Simulation summary

crystal & symmetry & method & result & measured \\
\hline
hexagonal InCuGd & P-62m, hexagonal & r2SCAN & atomic volume 21.3 Å³ per atom & - \\
orthorhombic Sc2Te3 (100) surface & Fddd, orthorhombic & r2SCAN+rVV10 & surface energy γ 0.50 J/m^2 & - \\
monoclinic GaTm2Ge & P21/m, monoclinic & r2SCAN & formation energy -0.89 eV/atom & - \\
LuGaO3 & P63cm & r2SCAN+rVV10 & density 8.31 g/cm3; energy above the convex hull of competing phases 13 meV per atom; cohesive energy of the solid 6.29 eV/atom & LuGaO3 (phase not stated): density 8.8 g/cm³ \\